marcasite iron disulfide, (001) in-plane biaxial strain of +2% | PBE (remark: doubtful) | directional harmonic mean hole mass ⟨1/m_h*⟩⁻¹ 0.886 m0
CsCl-type lithium auride (Pm-3m) | PBEsol (remark: doubtful) | mean atomic volume 14.7 Å3/atom
cubic ReBaO₃ (Pm-3m), (111) in-plane biaxial strain of +1% | PBE | mean atomic volume 13.4 Å3/atom
In4AlSb5 (R3m) | LAK | heat of formation -0.30 eV/atom